- ordered Cd0.5Hg0.5S in Pna21, -0.75% equibiaxial strain in (001): HSE06 computed band-gap energy 1.28 eV
- LiS2Sb in Pnma: HSE06+D3 computed band-gap energy 2.38 eV